Simulation summary

Within PBEsol, the (110) surface of HfZrN2 (space group P4/mmm) (4.6 Å film) (remark: doubtful: it includes the strain energy of another functional's geometry) is found to have a surface energy of 1.7 J/m2.

The (001) surface plane of ThRu2B2 (space group Fddd, #70) (7.5 Å thick film) was studied in r2SCAN+SOC (remark: doubtful: it includes the strain energy of another functional's geometry), where its surface energy equals 2.3 J/m2.

The (001) surface plane of Pt2Pd3 (space group Immm, #71) (13.9 Å thick film) was studied in MACE-MPA-0 (machine-learned potential), where its surface energy equals 1.8 J/m2.

The (10-10) surface of Cd3MgZn2O6 (space group P31m) (10.1 Å film) was studied in MACE-MPA-0 (machine-learned potential), where its surface energy equals 0.6 J/m2.